Calculated properties

Formula & Space group & Theory & VB1–VB2 splitting [eV] \\
\hline
Br6 Cs1 Sb1 Tl2 & #146 & r2SCAN+rVV10 & 0.15 \\
Br8 K5 Rb3 & #166 & r2SCAN+rVV10 & 0.00 \\
Ac1 K2 Te4 Y1 & #10 & r2SCAN+rVV10 & 0.00 \\
O7 Pa2 Th1 & #166 & DFT (r2SCAN) & 0.32 \\